{"compound": "C2H4CdN8O2", "space_group": "P-1", "method": "HSE06", "calculated energy band gap [eV]": 4.85}
{"compound": "Sr₂YBiO₆", "space_group": "Fm3̄m", "method": "HSE06", "calculated energy band gap [eV]": 4.06}
{"compound": "La4MgMo2O12", "space_group": "P-1", "method": "HSE06", "calculated energy band gap [eV]": 1.93}
{"compound": "NaTlPb₂Se₄", "space_group": "P2/m", "method": "HSE06", "calculated energy band gap [eV]": 0.00}